orthorhombic AuPdRhZr (space group Pmmm, #47), ε_[010] = +0.8%, uniaxial
functional: r2SCAN meta-GGA
minimum optical phonon frequency ω_min at the Γ point (imaginary modes negative): 113.8 cm-1

monoclinic Ga3In3P4Sb2 (space group Cm, #8), biaxial ε_∥ = +1.6%, (001) plane
functional: GGA-PBEsol
energy relative to the unstrained structure: 4.325 meV atom⁻¹
average in-plane normal stress (+ tensile, − compressive): 1.684 GPa

rhombohedral CuGdO2 (space group R-3m, #166)
functional: HSE06 hybrid DFT
largest local spin magnetic moment μ_spin: 6.936 μB

ZrGe2C3 (space group Imm2)
functional: HSE06 hybrid DFT
calculated lowest direct bandgap: 1.580 eV